{"formula": "ScIn6GaN8", "sg": "C2/m", "case": "neutral native N interstitial (N_i), 32-atom supercell, referenced to the pure elements", "xc": "DFT-LDA", "remark": "doubtful: it includes the strain energy of another functional's geometry", "defect formation energy [eV]": 1.43}
{"formula": "NaCdSbS3", "sg": "C2/c", "case": "neutral S vacancy (V_S) (6-fold site), 24-atom supercell, referenced to the pure elements", "xc": "DFT (PBEsol)", "defect formation energy [eV]": 2.00}